First-principles data

Bi4 Mg1 O8 (P1̄), F_O (next to 3 Bi), 1 in 16 | PBEsol | substitution energy -1.57 eV
Al3 W1 (Pmm2), Ta_W, 1 in 8 | LDA (remark: doubtful: it includes the strain energy of another functional's geometry) | substitution energy -0.33 eV
Al2O3 (Pbcn), In substituting for Al, 1 in 16 | r2SCAN (remark: doubtful: the cell isn't fully relaxed) | substitution energy 4.47 eV
In3 Pd2 (P3̄m1), Cu_In (11-fold site), 1 in 18 | MACE-MPA-0 (machine-learned potential) | substitution energy 0.80 eV